[HSE06-D3(BJ)//r²SCAN+rVV10] clean (001) surface of germanium with 2×1 periodicity, reaction P(SiH3)3(g) → P(SiH3)2* + SiH3* (dissociative adsorption; the two halves go to facing atoms of two dimer rows) at whichever two nearby dimer atoms give the lowest path (bare Ge and bare Ge), surface supercell of 2.56 nm² (remark: r2SCAN+rVV10 missed its lab check on barriers): energy barrier measured from the adsorbed state = 0.27 eV, ΔE‡ measured from the infinitely separated reactants = -1.52 eV, energy barrier of the reverse step = 0.31 eV